Formula; Space group; System; Method; Remark; Result
Ir4ZnAlB4; C2/m; -; DFT (PBEsol); -; D(E) averaged from about 0.4 eV below to about 0.4 eV above EF 0.229 states/eV per atom
tetragonal Ti2TaBa3O9; P4/mmm; point defect v_O^{0} (site 2 of 4), 30-atom cell, from the pure elements; r2SCAN meta-GGA; doubtful: it includes the strain energy of another functional's geometry; defect formation enthalpy ΔHf 6.54 eV
tetragonal Cu2SrS2(100) slab; I4/mmm; 11.2 Å film; PET-OMat-S (machine-learned potential); -; γ_surf 0.77 J m⁻²
hexagonal In2AuAgO4(11-20) slab; P-6m2; 4.9 Å film; PBE+D3; doubtful: it includes the strain energy of another functional's geometry; γ_surf 1.30 J m⁻²
HgZnSeTe; R3m; Au substituting for Hg, 14.3% Au; DFT (PBEsol); -; D(E) averaged from about 0.4 eV below to about 0.4 eV above EF 0.136 states/eV per atom
TaWSi4; Cmmm; (010) surface, 8.0 Å film; DFT (PBEsol); -; "nearest-neighbor distance averaged over all atoms 2.530 Å; slab thickness between the outermost nuclei 6.388 Å; minimum atomic pair distance r_min 2.509 Å"
trigonal Ga3InTe4; P3m1; point defect Pb_Ga (site 1 of 3), 1 in 12; PBE+D3(BJ); -; "a-axis lattice constant 4.169 Å; c lattice constant 16.82 Å; average distance from the dopant site to its 4 nearest neighbors 2.957 Å; relative change in volume per atom 2.195 %"
hexagonal InMo3Te3(0001) slab; P63/m; 11.5 Å film; DFT (PBEsol); -; workfunction 4.63 eV